Computed values

Calculations on Tl3Ca2UTe6 (space group C2/m) with r²SCAN+rVV10 yield a nearest neighbours (U–Te) of 3.00 Å, a nearest neighbours (Ca–Te) of 3.16 Å and a nearest neighbours (Tl–Te) of 3.38 Å. Calculations on PdPtAuAl (space group P4mm) with r2SCAN yield a mean Bader basin volume (Pd) of 18.1 Å³, a mean Bader basin volume (Pt) of 20.2 Å³, a mean Bader basin volume (Au) of 17.8 Å³ and a mean Bader basin volume (Al) of 4.8 Å³. Calculations on Hf2Co21B6 (space group Fm-3m) with r2SCAN yield a log moment slope with log volume of 1.34 and a hydrostatic bulk modulus of 222 GPa. Calculations on SrPtGaGe2 (space group I-4m2) with r2SCAN yield a volume of 20 Å³/atom. Calculations on KPtAgH6 (space group P312) with r2SCAN yield a mean electron mass of 0.81 m_e. Calculations on CuSe2Cl (space group P21/c) with r²SCAN+rVV10 yield a shear modulus of 12.2 GPa, a Young's modulus of 31.2 GPa, a Poisson ratio of 0.27, a density of 4.58 g/cm³, a hydrostatic bulk modulus of 21.2 GPa and a universal anisotropy index of 1.7. Calculations on Ce2InBr8 (space group C2/m) with r²SCAN+U yield an electrons per atom (filled shells, Ce 5d) of 1.6, an electrons per atom (filled shells, Ce 4f) of 1.2, a band centre from the valence band top (filled shells, Ce 4f) of -1.20 eV, an electrons per atom (filled shells, In 5s) of 1.4, a band centre from the valence band top (filled shells, In 5s) of -4.34 eV and an electrons per atom (filled shells, In 5p) of 1.2. Calculations on rock-salt ZrN (space group Fm-3m) with r2SCAN yield a mean Bader basin volume (Zr) of 11.5 Å³ and a mean Bader basin volume (N) of 12.6 Å³. With r²SCAN+rVV10 shifted to the HSE06 gap, we obtain for Ba3Sb2 (space group R-3c) a refractive index at long wavelengths of 2.67, an electronic permittivity of 7.10, a refractive index at 589 nm of 3.93, a birefringence at long wavelengths of 0.098, a birefringence at 589 nm of 0.967 and an onset of direct absorption at 1 per μm of 1.68 eV. Calculations on Pd9Au2Sb (space group P4/mmm) with r2SCAN yield a permittivity at 633 nm (ε1) of -9.7 and a permittivity at 633 nm (ε2) of 18. Calculations on Y3ZrS6 (space group R-3) with HSE06 yield a calculated least direct gap of 0.63 eV. Calculations on LiPd2S3 (space group R-3m) with r²SCAN+rVV10 yield a volume of 19 Å³/atom.